* low-density a-InGaZnO₄ model with ρ = 5.53 g·cm⁻³, Ga atom (bonded to 4 O; 3.22 Å from the defect) at an O vacancy holding one H (charge -1; as H on metal; the missing O was bonded to 2 In and 1 Zn; nearest metals Zn at 1.7 Å, In at 1.7 Å, In at 2.3 Å, Zn at 3.2 Å and In at 3.3 Å): DFT (r2SCAN) (remark: not checked against measurements; a learned potential made the glass; metals trap two of the electrons, and in HSE06 such forms are almost never as stable as charge +1; without the cell's charged background, about 0.2 eV higher per unit of positive charge; with the core hole its sign may differ) initial-state contribution to the Ga 1s binding energy shift from the average over Ga atoms in the defect-free film -0.25 eV, initial-state chemical shift of the Ga 1s XPS binding energy from the same atom's defect-free value -0.01 eV
* amorphous-phase Ga₂O₃, Ga atom (bonded to 5 O; to 6 O without the defect; 2.65 Å from the defect) at interstitial H (charge -1; as a hydroxyl; nearest metals Ga at 2.4 Å, Ga at 2.5 Å, Ga at 2.5 Å, Ga at 2.6 Å and Ga at 2.7 Å): DFT (r2SCAN) (remark: not checked against measurements; a learned potential made the glass; metals trap two of the electrons, and in HSE06 such forms are almost never as stable as charge +1; includes a lasting rearrangement of the glass; without the cell's charged background, about 0.2 eV higher per unit of positive charge; with the core hole its sign may differ) initial-state contribution to the Ga 1s binding energy shift from the average over Ga atoms in the defect-free film 0.32 eV, initial-state chemical shift of the Ga 1s XPS binding energy from the same atom's defect-free value 0.29 eV